Simulation summary

harmonic transition-state theory on RPBE//rev-vdW-DF2 gives the CH3OH* + O* → CH3O* + OH* step on the (321) surface of Mo (remark: no saddle was found on the path) a log10 of the reverse reaction rate per site in s⁻¹ at unit coverages and 300 °C of 2.6. r²SCAN+rVV10 predicts that a short-circuited capacitor of tetragonal P4mm PbTiO3(001) with TiN(001) electrodes (17 cation planes thick, ending in TiO2, rock-salt TiN strained to fit the film, abrupt single-domain model) (remark: not checked against measurements) has an average out-of-plane polar cation–anion displacement in the bulk of 0.41 Å. B2GP-PLYP-D3(BJ)//ωB97X-D3(BJ) predicts that the gas-phase dissociative ionization e⁻ + AlH(NHtBu) → Al(NHtBu) + H⁺ + 2 e⁻ (remark: not checked against measurements) has an E_th (thermochemical, 0 K) of 15.33 eV. r²SCAN + harmonic transition-state theory predicts that dangling bond on a silicon atom with two Si and one O nearest neighbors, in the vicinity of the Al2O3/Si(001) interface (0.6 Å into the Si from interface 1, the upper (001) face of Si against Al2O3, total charge +1, reaction: Si-H + H in a bond of the channel → bare Si + H2) (remark: one path at one site in one model; an end point may not be fully relaxed; more than one step, with one saddle converged; only H's modes are counted; no tunnelling; the same calculation in HSE06 missed its lab check) has a forward H/D kinetic isotope effect at 125 °C of 2.2 and a forward H/D kinetic isotope effect at 400 °C of 1.8. harmonic transition-state theory on r²SCAN+rVV10//rev-vdW-DF2 predicts that the reaction W(Cp)* → W(cyclo[CCHCHCHCH])* + H* on W(110) (remark: the same calculation in rev-vdW-DF2 missed its lab check on barriers) has a lg(k_fwd/s⁻¹) at 200 °C of 6.8, a lg(k_fwd/s⁻¹) at 300 °C of 7.7, a lg(k_fwd/s⁻¹) at 400 °C of 8.4 and a log10 of the reverse reaction rate per site in s⁻¹ at unit coverages and 300 °C of 2.7. HSE06 gives Al on N's site in a stack of monoclinic HfO2(010) between TiN(001) electrodes with 3.7 more O per nm² (2.4 Å from the electrode's outer plane at interface 1, at a site bonded to 5 Ti, 9.4×10¹³ per cm²) (remark: one site in one model; the defect moves or rebonds away from this site; includes a wider rearrangement of the stack; only its sign was checked against measurements) a ΔSBH for electrons (positive = increase in effective work function) of 0.00 eV. scalar-relativistic Hartree-Fock gives an isolated Be⁰–S⁰ atom pair (lowest-energy electronic solution found, classical scattering integral over the repulsive part of the pair potential, energy as E_CM) (remark: not checked against measurements) a cross section for momentum transfer at an energy of 100 eV of 1.71 Å², a cross section for momentum transfer at an energy of 300 eV of 0.799 Å², a cross section for momentum transfer at an energy of 1000 eV of 0.313 Å² and a cross section for momentum transfer at an energy of 3000 eV of 0.104 Å². DD-RSH-CAM gives W substituting for Ga in Ga1 In1 O4 Zn1 [R3m] (remark: a further charge may be stable) a q_max (stable charge states) of 3 e and a lowest charge state that is stable of 0.00 e.